crystal & symmetry & functional & remark & energy of mixing from Li3SbS3 and Li3SbSe3 in the R-3 structure [meV/atom] \\
\hline
Li6Sb2Se3S3 & P1 & HSE03 & doubtful: it includes the strain energy of another functional's geometry & 5.539 \\